18R-ZnS (R3m) by HSE12 -> calculated smallest direct gap 3.765 eV [experimental value: ZnS (sphalerite, F-43m): band gap = 3.6 eV]
Sc2Co3Ga (R-3m), +0.5% uniaxial strain along [1-100] by r2SCAN meta-GGA -> lowest optical phonon at the zone centre (negative if imaginary) 85.80 cm⁻¹
VMoN (P4/nmm) by HSE06 hybrid DFT -> density of states within about 0.2 eV of the Fermi level 0.444 states/eV per atom
CaPtSiN (P4/nmm) by TPSS -> formation energy -1.1 eV/atom